[r²SCAN-D4/SMD//B3LYP-D4] aqueous reaction CH3C(O)OOH + H12Si6 (SMILES [SiH2]1[SiH2][SiH2][SiH2][SiH2][SiH2]1) → CH3COOH + H12OSi6 (SMILES O1[SiH2][SiH2][SiH2][SiH2][SiH2][SiH2]1), 1 M undissociated species in pure water, implicit solvent only (remark: checked against only a few measurements): ΔG of reaction (25 °C) = -458.3 kJ mol⁻¹
[LAK on r²SCAN geometries] In-Ga-Zn oxide (amorphous, 1:2:1 metal atomic ratio), O atom (bonded to 1 In, 1 Ga and 1 Zn; 3.30 Å from the defect) at interstitial H (charge -1; as a hydroxyl; nearest metals Ga at 2.3 Å, Ga at 2.4 Å, In at 2.5 Å, Ga at 2.6 Å and In at 2.9 Å) (remark: such values missed their lab check; a learned potential made the glass; metals trap two of the electrons, and in HSE06 such forms are almost never as stable as charge +1; includes a lasting rearrangement of the glass): C_Q(¹⁷O) = 5.26 MHz
[harmonic transition-state theory on optB88-vdW//rev-vdW-DF2] SiCl₄* scission to SiCl₃* + Cl* on Si-terminated NbSi₂ (101̄2) precovered by 9.1 Cl nm⁻², supercell area of 1.53 nm² (remark: the same calculation in rev-vdW-DF2 missed its lab check on clean surfaces' barriers; the layer has a lower arrangement that the search missed; the barrier may be too high, as the path starts above the reactants' lowest state; the surface itself rearranges; counts from the reactant's rearranged layer; the top may be too high, as its layer is in a higher form than the reactant's; the search may have missed a lower arrangement of the layer; may include a further rebuilding of the surface; the barrier may be too low, as DFT didn't follow the whole path; may be too fast, as any rise to the separated fragments isn't counted): base-10 logarithm of the reaction probability per incident gas molecule at 300 °C, if not blocked by the layer = -17.3
[RPBE//rev-vdW-DF2] (CH3)3CNH2 adsorbed on Rh(111) precovered with 3.0 CH2CHCH2 per nm², 1.01 nm² cell (remark: the same calculation in rev-vdW-DF2 missed its lab check on clean surfaces; the layer rearranges into a higher form than its reference, and a lower one may exist): energy of adsorption (negative = exothermic) = 1.03 eV, adsorption energy penalty vs. the clean surface (positive = weaker binding) = 1.34 eV
[transition-state theory on PBEsol with r²SCAN+rVV10's prefactor] isolated Mn adatom on Ir(111) under 3% biaxial compressive strain (remark: not checked against measurements; only a scale, as the barrier is under 3 kT): rate constant k_hop(400 °C) per path, easiest direction = 1.2e+11 s⁻¹
[LAK on r²SCAN geometries] In-site-doped InGaZnO₄ (R3m, Sb/(Sb + In) = 4 at.%, N_Sb = 4.9×10²⁰ cm⁻³), gallium and zinc occupying different crystal layers, neutral dopant superlattice, r2SCAN cell parameters of the undoped host, SOC excluded (remark: not checked against measurements): computed centroid of the Sb s-derived gap state above the VBM = 1.64 eV, computed Sb s in-gap band minimum above the valence-band edge = 1.58 eV, computed Sb s gap-band top above the valence-band top = 1.67 eV, occupation fraction of the Sb s-derived gap state = 100 %, Sb share of the in-gap Sb s level = 31 %
[HSE06 (partly with r²SCAN force constants) + T-matrix and Boltzmann transport] diamond-cubic Ge (Fd-3m), Ir on Ge's site, neutral, 1 unpaired electron, 1e20 defects/cm³ (remark: the same calculation in r2SCAN missed its lab check; leaves out scattering by the defect's spin or reorientation; from a small supercell, whose images affect the defect strongly): average rate of phonon scattering by defects at 0.5 THz = 0.22 ns⁻¹, average rate of phonon scattering by defects at 1 THz = 6.9 ns⁻¹, average rate of phonon scattering by defects at 1.5 THz = 200 ns⁻¹, average rate of phonon scattering by defects at 2 THz = 100 ns⁻¹, average rate of phonon scattering by defects at 3 THz = 65 ns⁻¹, average rate of phonon scattering by defects at 4 THz = 23 ns⁻¹
[transition-state theory on r²SCAN+rVV10] amorphous InGaZnO4, reaction Ga-O + CH3OH → Ga-OCH3 + H-O of one molecule with one Ga-O bond, at one 1.84 Å bond picked for a low transition state, with the attacked Ga bonded to 4 O, and the leaving O to 3 Ga at angles of 114° and 152° to the bond (remark: not checked against measurements; a learned potential made the glass; other bonds change too; the search is unsure in glasses with a metal; the attacked bond doesn't fully break; a higher saddle may lie on the way; no tunnelling or back reaction): log10 of the number of reactions per bond per second at 400 °C when equilibrated with the gas at 1 bar = -3.5, log10 of the number of reactions per bond per second at 900 °C when equilibrated with the gas at 1 bar = -0.7
[PBEsol with a finer k-mesh on r²SCAN+rVV10 geometries] a shorted capacitor of polar (Pca21) Hf0.5Zr0.5O2 (111) between Ir(111) electrodes, 6 cation planes thick, ordered alloy, fcc Ir strained to fit the film, abrupt single-domain model, polarization counted from cubic fluorite, with 1/2 O added and 1/2 H added for each outermost cation at its top interface, polarized toward the top interface (remark: the same calculation in HSE06 missed its lab check): electron injection barrier at the electrode from which the polarization points away = 1.93 eV, electron SBH at the interface on the head side of the polarization vector = 2.56 eV, p-type SBH (polarization away from the interface) = 2.09 eV, Φp (P pointing toward the interface) = 1.47 eV
[r²SCAN+rVV10] polar tetragonal (P4mm) PbZr₀.₅Ti₀.₅O₃(001) slab between the (001) faces of two short-circuited nickel electrodes, 17 metal-cation planes, (Zr,Ti)O₂-ended, ordered alloy, fcc Ni coherently strained to the film, abrupt and single-domain (remark: not checked against measurements; carriers spilled into the film in r2SCAN+rVV10, so barriers and fields reflect a pinned band edge, not the interface): out-of-plane zero-field polarization of the structure at the film center = 71.7 μC/cm², displacement field D in the middle of the film = 68.9 μC/cm²
[rev-vdW-DF2] the reaction TiCl4* + H* → TiCl3* + HCl* on Si-terminated C54-TiSi2(111) precovered with 17.6 H per nm², 1.36 nm² cell (remark: the layer has a lower arrangement that the search missed; the barrier may be too high, as the path starts above the reactants' lowest state; the surface itself rearranges; the layer rearranges into a higher form than its reference, and a lower one may exist; the search may have missed a lower arrangement of the layer; may include a further rebuilding of the surface): Ti-Cl bond length in the transition state (breaking bond) = 3.38 Å, Cl–H distance in the transition state, forming bond = 1.34 Å, transition-state imaginary-mode wavenumber with immobile slab atoms, sign dropped = 56 cm^-1, Bader charge on the adsorbate in the transition state (net) = 0.06 e, ΔE_ZPE‡ for the forward reaction = -0.04 eV
[HSE06] Si dangling bond backed by N_2O, with added F, in the interface region of Si₂N₂O on a Si(001) substrate, 3.5 Å from interface 1 on the amorphous Si₂N₂O side (remark: one site in one model; the site was built around H, so may be tight; a lower structure may be missing; not checked against measurements): F binding energy (positive if bound) relative to interstitial F 3.3 Å into amorphous Si₂N₂O, Fermi level at the VBM of Si = 4.36 eV, F dissociation energy to an interstitial site 3.3 Å into a-Si₂N₂O, EF at the silicon midgap (positive if bound) = 3.80 eV, binding energy of F referenced to interstitial F (3.3 Å into the amorphous Si₂N₂O), Fermi energy at the CBM of Si, positive = bound = 3.23 eV
[DD-RSH-CAM] ordered Mg₀.₅Zn₀.₅O (Pmc2₁), Co atom occupying a Zn lattice site, alloy with ordered site occupancies (remark: this method missed its lab check on levels): PL band width W(300 K) for electron capture by the +1 state = 0.78 eV
[HSE06 on r²SCAN+rVV10 geometries] zinc blende Al0.67Sc0.33N with C on 4.17% of the anion sites and O on 4.17% of the anion sites, fully relaxed, single Al₃₂Sc₁₆C₂N₄₄O₂ SQS (remark: this method missed its lab check): computed band-gap energy (counting any defect levels) = 3.01 eV
[PBE0-D3(BJ)/SMD//B3LYP-D4] Si–H bond cleavage by water, assisted by aqueous NH₃, in Si(SiH₃)₂(OH)-H (a cluster model of Si), associative pathway, 3 additional explicit waters, etchant concentration 1 mol/L (remark: this method missed its lab check; the change with temperature is unreliable; rough, as its top isn't a saddle): decadic logarithm of the Eyring–Polanyi rate per bond in s⁻¹ at 80 °C with etchant at 1 mol dm⁻³ = 1.3
[r²SCAN+rVV10] amorphous SiO2 with 4.1 OH per nm², etch step (*O)2SiF2 + H(g) → (*O)SiHF2 + *O• (H• breaking the Si-O back bond, from the Si side; once the site has reacted with 1 HF), at a site with one Si that starts bonded to F at 1.57, F at 1.58, O at 1.60 and O at 1.61 Å, whose 1.61 Å bond breaks, 1.45 nm² cell (remark: one patch of a glass that a learned potential made; one site of one small amorphous model; the surface is metastable, as it has a lower form): highest occupied orbital energy of the initial slab on the absolute vacuum scale = -8.03 eV, vacuum-referenced lowest unoccupied eigenvalue of the slab prior to the step = -1.70 eV